DFT results

crystal  case  functional  remark  result
amorphous HfO2 with 6.7 OH per nm²  reaction Ge2H6 → GeH3* + GeH3*, 1.19 nm² cell, gas at 10 Pa  transition-state theory on ωB97M-V//r2SCAN+rVV10  r2SCAN+rVV10 missed its lab check on sticking probabilities; a lower path may exist; one patch of a glass that a learned potential made; with estimated vibrations  log10 of the rate constant of the reaction from the adsorbed state in s⁻¹ (250 °C) 0.8
TiN (100), bare  reaction Cu(dmap)2 → Cu(dmap)* + dmap* (Cu(dmap)2 = bis(1-dimethylamino-2-propoxo)copper), 1.78 nm² cell  r2SCAN+rVV10  this method missed its lab check on barriers; a higher saddle may lie on the way; a lower path may exist; a structure isn't fully relaxed  transition-state energy (relative to the separated reactants) -3.61 eV
bare W(110)  reaction C2H5S* → C2H4 + SH* at a full inhibitor layer of diethyl disulfide (bound by Et2S2 → 2 C2H5S*; 2.7 per nm²), 1.48 nm² cell  transition-state theory on rev-vdW-DF2//r2SCAN+rVV10  r2SCAN+rVV10 missed its lab check on layers' densities and losses; the loss may only thin the layer; the product isn't quite the equation's; with estimated vibrations  log10 of the net rate per site in s⁻¹, ignoring competing reactions (150 °C) -10.8; log10 of the net rate per site in s⁻¹, ignoring competing reactions (250 °C) -6.3; log10 of the net rate per site in s⁻¹, ignoring competing reactions (350 °C) -3.2; log10 of the net rate per site in s⁻¹, ignoring competing reactions (450 °C) -1.0